otherwise H-covered Si(110), loss peak (mostly the symmetric Si-H stretch of SiH3 bonded to Ge) in the infrared difference spectrum (after less before, reacting groups only, field normal to the surface, 20 cm-1 line width) of the step SiH3* → SiH* + H2(g) (at two bonded surface atoms (Ge-SiH3 and Ge-H)), 1.3 nm² cell; r2SCAN+rVV10 (remark: the product may have lower forms); harmonic vibrational wavenumber ν̃ 2195 cm^-1
alpha-quartz silicon(IV) oxide, complex formed by an interstitial K atom and C incorporated on the Si sublattice, charge +1, C1 symmetry, local vibrational mode: the highest of 4; RPBE at r2SCAN's lattice (remark: its lab check passed, but had no case like this; may depend on the cell's size and k-points; may lie within the host's longitudinal optical band); ω_harm 1213 cm^-1